OH-terminated Si(111) (one OH per surface Si atom), Cl atom (bonded to Hf; one of 4 alike) of intact adsorbed HfCl4, coverage 0.87 per nm²; HSE06 ΔSCF on r2SCAN+rVV10 geometries (remark: not checked against measurements; an idealized termination); Cl 2p3/2 XPS chemical shift referenced to the Cl atom bonded to Hf in the free HfCl4 molecule -2.88 eV
pristine TiN(100), Cl atom (in Cl4W; bonded to W, and to Ti of the surface; one of 4 alike) of reacted WCl6 (split into Cl4W (on N and Ti) and 2 × Cl (on Ti)), coverage 0.86 per nm²; r2SCAN ΔSCF on r2SCAN+rVV10 geometries (remark: not checked against measurements; other products may be lower); BE(Cl 2p3/2) + Φ(adsorbate-free surface) − BE(Cl 2p3/2, Cl bonded to W in WCl6 gas) -3.87 eV; Cl 2p3/2 BE shift, initial-state part (adsorbate-free surface WF added, reference: Cl bonded to W in gas-phase WCl6) -2.07 eV; Cl 2p3/2 BE shift due to final-state effects, referenced to Cl bound to W in WCl6 vapor (WF of the adsorbate-free surface added to the BE) -1.80 eV
gaseous dichlorosilane (SiH2Cl2), Cl atom (bonded to Si; one of 2 alike), isolated molecule; all-electron r2SCAN ΔSCF on r2SCAN+rVV10 geometries; Cl 2p3/2 XPS chemical shift referenced to the Cl atom bonded to H in the free HCl molecule -0.92 eV
bare m-HfO2(001) surface, Cl atom (bonded to Al, and to 2 Hf of the surface; Cl-Al 2.39 Å, Cl-surface Hf 2.53 to 2.80 Å) of intact adsorbed AlCl3, coverage 0.95 per nm²; HSE06 ΔSCF on r2SCAN+rVV10 geometries (remark: not checked against measurements; the surface is metastable, as it has a lower form; at best metastable, as a reacted form is lower); Cl 2p3/2 XPS chemical shift referenced to the Cl atom bonded to Al in the free AlCl3 molecule -1.65 eV
clean (001)-oriented C54 TiSi2 surface, Cl atom (bonded to Mo) of intact adsorbed MoCl5, coverage 0.64 per nm²; RPBE ΔSCF on r2SCAN+rVV10 geometries (remark: not checked against measurements; the thin slab distorts; the surface is metastable, as it has a lower form; at best metastable, as a reacted form is lower; a charge-transfer final state, so the main line may lie higher); BE(Cl 2p3/2) + Φ(adsorbate-free surface) − BE(Cl 2p3/2, Cl bonded to H in HCl gas) -6.56 eV
(2×2)-O/Ru(0001) (0.25 ML, hcp hollow), Cl atom (bonded to Si; one of 2 alike) of intact adsorbed SiMeCl3, coverage 0.99 per nm²; RPBE ΔSCF on r2SCAN+rVV10 geometries (remark: not checked against measurements; at best metastable, as a reacted form is lower; the hole is probably overscreened in this small cell; a charge-transfer final state, so the main line may lie higher); core-level Cl 2p3/2 binding-energy shift (relative to Cl bonded to Si in gaseous SiMeCl3, after adding the adsorbate-free surface's work function) -0.73 eV
bare Ir(111), Cl atom (bonded to W, and to Ir of the surface; one of 4 alike) of intact adsorbed WCl6, coverage 0.98 per nm²; PBEsol ΔSCF on r2SCAN+rVV10 geometries (remark: not checked against measurements; at best metastable, as a reacted form is lower); BE(Cl 2p3/2) + Φ(adsorbate-free surface) − BE(Cl 2p3/2, Cl bonded to W in WCl6 gas) -1.74 eV